DFT results

At the HSE06-D3(BJ)//r2SCAN+rVV10 level, the reaction In-O-H* + TiCl4 → In-O-TiCl3* + HCl (next cycle's ligand exchange; following O-H* + InMe3 → O-InMe2* + CH4 and then O-InMe2* + H2O → O-InMe(OH)* + CH4 and then O-InMe(OH)* + H2O → O-In(OH)2* + CH4; the grafted In is bonded to one O and one OH of the surface) on α-cristobalite SiO₂(101) slab with 4.9 single Si–OH groups per square nanometer of surface (A_cell = 1.63 nm²) (remark: r2SCAN+rVV10 missed its lab check on barriers; a lower path may exist; other bonds change too; the starting surface has a lower form) shows a reaction barrier with respect to the adsorbed initial state of 1.09 eV, an ETS relative to the separated reactants of -0.51 eV and an E(TS) − E(adsorbed products) of 0.40 eV.